formula & system & theory & remark & result \\
\hline
Zn2SnO4 (P4122) with F on 3.12% of the O sites (1.5×10²¹ cm⁻³) & periodic array of neutral dopants, site beside 3 Zn and 1 Sn, at the undoped r2SCAN lattice, site symmetry 1 & r²SCAN & not checked against measurements; another form is close in energy, and other methods may prefer it & difference in Fermi level depth in the conduction band (with SOC minus without, undoped host, rigid bands, equal electron count) 0.000 eV \\
Zn-doped Ge (Fd-3m, 3.4×10²⁰ cm⁻³, 0.781 at.% substitutional Zn) & periodic array of neutral dopants, at the undoped r2SCAN lattice, conduction band edge taken at L & r²SCAN & not checked against measurements & SOC-induced change in E_VBM − E_F (undoped host, rigid-band approximation, same hole concentration) 0.091 eV \\